Simulation summary

| compound | space group | theory | mixing energy relative to CdS and CdSe in the F-43m structure [meV per atom] |
|---|---|---|---|
| cubic Cd4Se3S | P-43m | PET-OMat-S+D3(BJ) (machine-learned potential) | 3.610 |